Computed values

Crystal & Symmetry & Method & Result \\
\hline
YNi$_2$B$_2$ & C2/c & r2SCAN & electrons per atom (filled shells, Y 4d) 2.0; band centre from the Fermi level (filled shells, Y 4d) -3.09 eV; electrons per atom (filled shells, Ni 3d) 8.7; band centre from the Fermi level (filled shells, Ni 3d) -2.71 eV; electrons per atom (filled shells, B 2p) 2.7; band centre from the Fermi level (filled shells, B 2p) -4.11 eV \\
La$_2$Ru$_2$Si$_2$C & C2/m & r2SCAN & electrons per atom (filled shells, La 5d) 2.1; band centre from the Fermi level (filled shells, La 5d) -2.56 eV; electrons per atom (filled shells, La 4f) 0.2; band centre from the Fermi level (filled shells, La 4f) -2.07 eV; electrons per atom (filled shells, Ru 4d) 7.3; band centre from the Fermi level (filled shells, Ru 4d) -3.11 eV \\
Ag$_4$In$_2$Ga & P3m1 & r2SCAN & electrons per atom (filled shells, Ga 4s) 1.4; band centre from the Fermi level (filled shells, Ga 4s) -6.08 eV; electrons per atom (filled shells, Ga 4p) 2.2; band centre from the Fermi level (filled shells, Ga 4p) -3.70 eV \\
LuUCu$_4$Si$_4$ & P4/mmm & r2SCAN & electrons per atom (filled shells, Lu 5d) 2.4; band centre from the Fermi level (filled shells, Lu 5d) -3.39 eV; electrons per atom (filled shells, Lu 4f) 14; band centre from the Fermi level (filled shells, Lu 4f) -5.20 eV; electrons per atom (filled shells, U 6d) 3.0; band centre from the Fermi level (filled shells, U 6d) -3.42 eV \\
Ag(C$_8$H$_6$ON$_4$S)(PF$_6$) & Cm & r2SCAN+rVV10 & electrons per atom (filled shells, O 2p) 4.8; band centre from the valence band top (filled shells, O 2p) -4.19 eV; electrons per atom (filled shells, N 2p) 3.3; band centre from the valence band top (filled shells, N 2p) -5.21 eV; electrons per atom (filled shells, H 1s) 0.6; band centre from the valence band top (filled shells, H 1s) -6.99 eV \\
Na$_3$Li$_3$CrBr$_8$ & C2/m & r2SCAN+U+rVV10 & electrons per atom (filled shells, Cr 3d) 4.6; band centre from the valence band top (filled shells, Cr 3d) -2.11 eV; electrons per atom (filled shells, Br 4p) 5.7; band centre from the valence band top (filled shells, Br 4p) -3.23 eV \\
NiInZrS3 & P-1 & r2SCAN & electrons per atom (filled shells, S 3p) 4.6; band centre from the Fermi level (filled shells, S 3p) -3.84 eV \\
Nb$_2$V$_4$C$_3$S$_3$ & C2/c & r2SCAN & electrons per atom (filled shells, S 3p) 4.6; band centre from the Fermi level (filled shells, S 3p) -5.41 eV \\
Ba$_3$Sr$_2$Al$_5$Sn & P$\bar{6}$m2 & r2SCAN & electrons per atom (filled shells, Sn 5p) 4.1; band centre from the Fermi level (filled shells, Sn 5p) -0.93 eV \\
Nb$_4$NiSi & I422 & r2SCAN & electrons per atom (filled shells, Nb 4d) 4.3; band centre from the Fermi level (filled shells, Nb 4d) -2.02 eV; electrons per atom (filled shells, Ni 3d) 8.7; band centre from the Fermi level (filled shells, Ni 3d) -2.55 eV; electrons per atom (filled shells, Si 3p) 2.9; band centre from the Fermi level (filled shells, Si 3p) -3.56 eV \\
C$_{12}$H$_{24}$B$_2$F$_8$Na$_5$NdO$_{21}$ & R32 & r2SCAN+rVV10 & electrons per atom (filled shells, C 2p) 2.3; band centre from the valence band top (filled shells, C 2p) -5.25 eV; electrons per atom (filled shells, O 2p) 4.8; band centre from the valence band top (filled shells, O 2p) -2.97 eV; electrons per atom (filled shells, F 2p) 5.6; band centre from the valence band top (filled shells, F 2p) -4.06 eV \\
Ca$_8$Pd$_2$Ag & Cm & r2SCAN & electrons per atom (filled shells, Pd 4d) 9.7; band centre from the Fermi level (filled shells, Pd 4d) -3.05 eV; electrons per atom (filled shells, Ag 4d) 9.9; band centre from the Fermi level (filled shells, Ag 4d) -4.96 eV \\
IrAgZn$_2$ & P4/mmm & r2SCAN & electrons per atom (filled shells, Ir 5d) 8.5; band centre from the Fermi level (filled shells, Ir 5d) -2.48 eV; electrons per atom (filled shells, Ag 4d) 9.9; band centre from the Fermi level (filled shells, Ag 4d) -5.36 eV; electrons per atom (filled shells, Zn 3d) 10; band centre from the Fermi level (filled shells, Zn 3d) -7.40 eV \\
C$_{14}$H$_6$Br$_2$O$_2$ & P$\bar{1}$ & r2SCAN+rVV10 & electrons per atom (filled shells, C 2p) 2.6; band centre from the valence band top (filled shells, C 2p) -5.02 eV; electrons per atom (filled shells, H 1s) 0.7; band centre from the valence band top (filled shells, H 1s) -5.87 eV; electrons per atom (filled shells, O 2p) 4.5; band centre from the valence band top (filled shells, O 2p) -3.66 eV \\
Cu$_4$O(SeO$_3$)$_3$ & P$\bar{1}$ & r2SCAN+U & electrons per atom (filled shells, Cu 3d) 9.2; band centre from the valence band top (filled shells, Cu 3d) -3.32 eV; electrons per atom (filled shells, Se 4p) 2.1; band centre from the valence band top (filled shells, Se 4p) -5.11 eV; electrons per atom (filled shells, O 2p) 5.0; band centre from the valence band top (filled shells, O 2p) -3.23 eV \\
Ba$_2$Pd$_6$AuSi & C2/m & r2SCAN & electrons per atom (filled shells, Ba 5p) 6.0; band centre from the Fermi level (filled shells, Ba 5p) -13.38 eV; electrons per atom (filled shells, Pd 4d) 9.5; band centre from the Fermi level (filled shells, Pd 4d) -2.64 eV; electrons per atom (filled shells, Au 5d) 9.7; band centre from the Fermi level (filled shells, Au 5d) -4.31 eV \\
LiAlAs$_2$O$_7$ & C2 & r2SCAN & electrons per atom (filled shells, Al 3p) 0.7; band centre from the valence band top (filled shells, Al 3p) -4.55 eV; electrons per atom (filled shells, As 4s) 0.5; band centre from the valence band top (filled shells, As 4s) -8.93 eV; electrons per atom (filled shells, As 4p) 1.2; band centre from the valence band top (filled shells, As 4p) -4.97 eV \\
C$_{16}$H$_{14}$CaO$_8$ & C2/c & r2SCAN+rVV10 & electrons per atom (filled shells, H 1s) 0.6; band centre from the valence band top (filled shells, H 1s) -5.66 eV; electrons per atom (filled shells, C 2p) 2.7; band centre from the valence band top (filled shells, C 2p) -4.56 eV; electrons per atom (filled shells, O 2p) 4.8; band centre from the valence band top (filled shells, O 2p) -3.02 eV \\
Y$_3$Ir$_2$Sn$_3$ & Cmcm & r2SCAN & electrons per atom (filled shells, Y 4d) 2.0; band centre from the Fermi level (filled shells, Y 4d) -2.26 eV; electrons per atom (filled shells, Ir 5d) 8.2; band centre from the Fermi level (filled shells, Ir 5d) -2.50 eV; electrons per atom (filled shells, Sn 5s) 1.3; band centre from the Fermi level (filled shells, Sn 5s) -7.90 eV \\
TlPbNpCl$_6$ & P$\bar{3}$1c & r2SCAN+U & electrons per atom (filled shells, Tl 6s) 2.0; band centre from the valence band top (filled shells, Tl 6s) -4.27 eV; electrons per atom (filled shells, Tl 6p) 0.6; electrons per atom (filled shells, Pb 6s) 2.0; band centre from the valence band top (filled shells, Pb 6s) -7.22 eV; electrons per atom (filled shells, Pb 6p) 1.2 \\
La3ScO6 & Cmc21 & r2SCAN & electrons per atom (filled shells, La 5d) 1.2; band centre from the valence band top (filled shells, La 5d) -1.72 eV; electrons per atom (filled shells, La 4f) 0.2; band centre from the valence band top (filled shells, La 4f) -0.85 eV; electrons per atom (filled shells, Sc 3d) 1.3; band centre from the valence band top (filled shells, Sc 3d) -1.57 eV \\
Mg3PtGa3Si2 & P-62m & r2SCAN & electrons per atom (filled shells, Pt 5d) 9.0; band centre from the Fermi level (filled shells, Pt 5d) -4.02 eV; electrons per atom (filled shells, Ga 4s) 1.2; band centre from the Fermi level (filled shells, Ga 4s) -6.95 eV; electrons per atom (filled shells, Ga 4p) 2.5; band centre from the Fermi level (filled shells, Ga 4p) -4.15 eV \\
LaCuCl$_4$ & I4$_1$/amd & r2SCAN+rVV10 & electrons per atom (filled shells, La 5d) 1.5; electrons per atom (filled shells, La 4f) 0.2; band centre from the valence band top (filled shells, La 4f) -3.02 eV; electrons per atom (filled shells, Cu 3d) 9.8; band centre from the valence band top (filled shells, Cu 3d) -0.56 eV; electrons per atom (filled shells, Cl 3p) 5.5 \\
CaCu$_2$ZnGa & Imm2 & r2SCAN & electrons per atom (filled shells, Ga 4p) 3.2; band centre from the Fermi level (filled shells, Ga 4p) -2.54 eV \\